Computed values

When an O vacancy near the interface of HfO2/SiO2 on Si(001) (model 2) (4.6 Å deep in a-HfO2, measured from interface 3, the 2nd SiO2/HfO2 interface, 3-fold Hf-coordinated site) is calculated with DFT (r2SCAN) (remark: one site in one model; one charge is only metastable; the glass itself may hold the carrier; not converged with the cell's size; a lower structure may be missing; the same calculation in HSE06 missed its lab check), the E_t − E_v (+2/+1), Si is 1.32 eV.